DFT results

[GLLB-SC] Na3AlP2 (C2/c, #15), -1.5% (001) biaxial strain (remark: doubtful): hole mass (harmonic mean over directions) = 1.715 m_e
[DFT (PBE)] Pb2TiSnO6 (I4mm, #107), 6 GPa: hole mass (harmonic mean over directions) = 0.609 m_e
[LAK] Zn5S4Te (I-4m2, #119), +1.5% (001) biaxial strain: hole mass (harmonic mean over directions) = 0.502 m_e
[DFT (PBEsol)] Bi2WO6 (Aea2, #41): hole mass (harmonic mean over directions) = 4.314 m_e
[rev-vdW-DF2] WMoO6 (Pmn2_1, #31), +2% (010) biaxial strain: hole mass (harmonic mean over directions) = 2.036 m_e, energy relative to the unstrained cell = 8.479 meV/atom, mean in-plane stress, positive in tension = 5.242 GPa
[r2SCAN meta-GGA] Na2GeO3 (Cmc2_1, #36), +3% (001) biaxial strain (remark: doubtful): hole mass (harmonic mean over directions) = 3.369 m_e, energy relative to the unstrained cell = 9.370 meV/atom
[DFT-LDA] GaAlO3 (R3c): hole mass (harmonic mean over directions) = 1.447 m_e
[DFT (PBE)] Bi2ScSbSe2Te4, sheet, +3% biaxial strain in its plane: hole mass (harmonic mean over directions) = 0.987 m_e, energy relative to the unstrained cell = 11.59 meV/atom, mean in-plane stress, positive in tension = 1.871 N/m
[r2SCAN meta-GGA] Pb2OF2 (C2/m), on the lattice of Sn2OF2 (remark: doubtful): hole mass (harmonic mean over directions) = 1.017 m_e
[GFN1-xTB (tight binding)] W3S5Se, free-standing 2D crystal, uniaxially strained by +2.25% along a shortest lattice vector, transverse dimensions unchanged (remark: doubtful): hole mass (harmonic mean over directions) = 1.063 m_e
[DFT-LDA] MgZn2O3 (Cm, #8), +2% (001) biaxial strain: hole mass (harmonic mean over directions) = 0.715 m_e
[PBE+D3(BJ)] WSSe (P-6m2, #187): hole mass (harmonic mean over directions) = 0.706 m_e
[WC] TiO2-II, +1.6% [001] uniaxial strain: hole mass (harmonic mean over directions) = 1.036 m_e [expt.: unstrained TiO2 (anatase, I41/amd): hole mass = 0.8 m_e (298 K)]
[revTPSS] Sc4Se3Te3, free-standing 2D crystal: hole mass (harmonic mean over directions) = 0.239 m_e
[DFT-LDA] GaB3N3As (Cm, #8), 3 GPa (remark: doubtful): hole mass (harmonic mean over directions) = 0.391 m_e
[DFT (PBEsol)] LiAgTa2O6 (R32, #155), -1.5% (0001) biaxial strain (remark: doubtful): hole mass (harmonic mean over directions) = 1.692 m_e